compound; system; theory; remark; result
N_O substitutional defect near the SiO₂/Al₀.₂₅Ga₀.₇₅N interface, polar-face model; 2.1 Å from interface 2 into the amorphous SiO₂, N-polar (0001̄) Al₀.₂₅Ga₀.₇₅N/SiO₂ interface, site with 1 Ga + 1 Si neighbours; r2SCAN meta-GGA; "one site in one model; the same calculation in HSE06 missed its lab check"; "+2/+1 CTL relative to the Al₀.₂₅Ga₀.₇₅N VBM 0.28 eV; +1/0 CTL relative to the Al₀.₂₅Ga₀.₇₅N VBM 0.86 eV; 0/-1 CTL relative to the Al₀.₂₅Ga₀.₇₅N VBM 1.75 eV"
an N dangling bond (backed by two Si and one Ga) with O in place of the N near the interface of Si3N4 on the polar faces of Al0.25Ga0.75N; 1.4 Å into the amorphous Si3N4 from interface 1, the metal face, (0001), of Al0.25Ga0.75N against Si3N4; HISS; "one site in one model; a metastable level in HSE06; the defect moves or rebonds away from this site; the carrier is trapped on other atoms nearby; the same calculation in HSE06 missed its lab check"; +1/0 CTL relative to the Al₀.₂₅Ga₀.₇₅N VBM 1.41 eV
interstitial H in the near-interface region of the Al₂O₃/Al₀.₂₅Ga₀.₇₅N(0001) system; a-Al₂O₃/Al₀.₂₅Ga₀.₇₅N(0001) (Ga face) interface 1, 5.1 Å into the a-Al₂O₃, 1 O bonded at q = +1, 2 Al bonded at q = -1; HSE06 hybrid DFT; "one site in one model; its depth differs with its charge; this method missed its lab check"; "+1/-1 CTL relative to the Al₀.₂₅Ga₀.₇₅N VBM 3.22 eV; (+1/-1) charge transition level below the CBM of Al₀.₂₅Ga₀.₇₅N 0.49 eV; Fermi level above the amorphous Al₂O₃ VBM at which charge states +1 and -1 have equal formation energy 3.85 eV; conduction band minimum of amorphous Al₂O₃ minus the (+1/-1) charge transition level 1.59 eV"